CaSbAsO6 (P312, no. 149) by r2SCAN -> directionally averaged hole effective mass (harmonic mean) 3.573 mₑ
Sc5Sb4Se (I4/m, no. 87) by PBEsol -> wavenumber of the lowest-lying optical phonon at the Brillouin zone centre (negative if imaginary) 63.03 1/cm
Zr2HgAl (Cmmm, no. 65) by RPA@r2SCAN -> ΔEf -0.35 eV/atom
CoNiPt2 (P-6m2, no. 187) by SOGGA -> computed band-gap energy 0.00 eV
LaHfNO2 (Pmma), at 5 GPa by r2SCAN -> conduction-band effective mass 0.54 mₑ
FeGaIn (Pmmm, no. 47), ferromagnetic order by PBEsol -> a-axis lattice constant 2.788 Å, unit-cell edge length b 4.021 Å, c-axis length 4.468 Å, ρ 7.970 g/cm3, mean NN distance 2.509 Å
CsZn2I5 (C2) by SevenNet-l3i5 (machine-learned potential) -> ΔEf -0.99 eV/atom
Al8N3As4Sb (P3m1, no. 156) by MACE-MPA-0 (machine-learned potential) (remark: doubtful: it relaxed to a cell whose proportions differ from the given one's by over 8%) -> average volume per atom 18.3 Å³ per atom
CTe2 (Pbcn, no. 60), pressure: 1 GPa by PET-MAD-S 1.6+D3(BJ) (machine-learned potential) (remark: doubtful: it relaxed to a cell whose proportions differ from the given one's by over 8%) -> wavenumber of the lowest-lying optical phonon at the Brillouin zone centre (negative if imaginary) -32.50 1/cm
Rh5Cu2 (Immm, no. 71), uniaxial strain ∥ [001]: +2.4% by r2SCAN (remark: doubtful: the average over energy may be far from the value at the Fermi level itself, and can even change the other way) -> DOS near EF (about ±0.2 eV) 1.257 states/eV per atom
75R-SiC by B3LYP -> computed band-gap energy 3.58 eV; vs experiment: SiC (6H, P63mc): band gap 3.03 eV (0 K, indirect)
Fe2Co9Cu (P4/mmm) by mTASK -> DOS near EF (about ±0.4 eV) 0.673 states/eV per atom, spin polarization ratio near the Fermi energy -70.32 %, maximum atom-resolved spin moment 2.845 μB
Fe5Ga (C2/m, no. 12), ferromagnetic order by LDA -> net magnetization 1.61 μ_B/atom
AgNCO (P21/m) by HSE06+D3 -> computed direct gap Eg,dir 4.649 eV
Cr5Te6Se2 (C2/m, no. 12) by OFR2 -> net magnetization 1.09 μ_B/atom
B8P6SbAs (Amm2, no. 38), uniaxial strain ∥ [001]: -2.4% by PET-OMAD-S (machine-learned potential) -> strain energy 5.091 meV atom⁻¹, σ (uniaxial, tension positive) -5.343 GPa
Ni7Al (Fm-3m, no. 225) by r2SCAN -> a-axis lattice constant 7.007 Å, ρ 8.455 g/cm3, mean NN distance 2.477 Å
MnFe2Al4 (R-3m, no. 166), pressure: 15 GPa by PBEsol (remark: doubtful) -> average volume per atom 12.0 Å³ per atom
wolframite-type ZnWO4, biaxially strained by +1% in the (010) plane by GAM -> conduction-band effective mass 1.65 mₑ
PuRu (Pm-3m, no. 221), uniaxial strain ∥ [110]: +1.6% by r2SCAN (remark: doubtful) -> DOS near EF (about ±0.2 eV) 1.588 states/eV per atom, mean Fermi velocity ⟨vF⟩ 2.207 10⁵ m/s, spin polarization ratio near the Fermi energy 67.12 %, maximum atom-resolved spin moment 4.638 μB, strain energy 0.909 meV atom⁻¹, σ (uniaxial, tension positive) 1.021 GPa
Sc2HfIn (P4/mmm, no. 123) by r2SCAN -> ΔEf -0.28 eV/atom
IrPtRh4Ni2Al8 (Imm2, no. 44) by vdW-DF-cx (remark: doubtful: it includes the strain energy of another functional's geometry) -> ΔEf -0.90 eV/atom
ScAl5B2N8 (P3m1) by TM -> conduction-band effective mass 0.90 mₑ
CrAs2 (C2/m) by rSCAN (remark: doubtful: it includes the strain energy of another functional's geometry) -> ΔEf -0.04 eV/atom